Computed values

| crystal | case | theory | remark | electronic contribution to the reaction energy [eV] | reaction Gibbs energy at 200 °C with all gaseous species at partial pressures of 1 bar [eV] | reaction Gibbs energy at 300 °C with all gaseous species at partial pressures of 1 bar [eV] | reaction Gibbs energy at 400 °C with all gaseous species at partial pressures of 1 bar [eV] |
|---|---|---|---|---|---|---|---|
| deposition of solid Pt from gaseous PtF6 and HCOOH by PtF6 + 3 HCOOH → Pt + 3 CO2 + 6 HF, with all other species gaseous | - | r2SCAN+rVV10//rev-vdW-DF2 | this method missed its lab check, putting depositions too far uphill | -8.57 | -11.83 | -12.47 | -13.12 |
| reaction 1/2 [Cu(Me-amd)]2(g) + 1/2 AlI3(g) → Cu(s) + 1/2 AlI(g) + CH3CHNCH3(g) + HCN(g) + HI(g) | Me-amd: N,N'-dimethylacetamidinate | rev-vdW-DF2 | this method missed its lab check, putting depositions too far uphill | 3.03 | 0.86 | 0.47 | 0.08 |
| gas-to-solid reaction forming one NbSi2(s) from Nb(CH3)3Cl2(g) and 9/4 SiH3CH3(g), with 1/4 SiCl2(g), 21/4 CH4(g) and 3/2 HCl(g) as by-products | - | rev-vdW-DF2 | this method missed its lab check, putting depositions too far uphill | -3.90 | -5.37 | -5.73 | -6.07 |
| reaction Ti(N(CH3)2)4(g) + 9/4 [AlH(CH3)2]2(g) → Al3Ti(s) + 3/2 Al(CH3)3(g) + 4 CH3NCH2(g) + 2 H2(g) + 9/2 CH4(g) | - | rev-vdW-DF2 | this method missed its lab check, putting depositions too far uphill | 3.45 | -2.35 | -3.45 | -4.55 |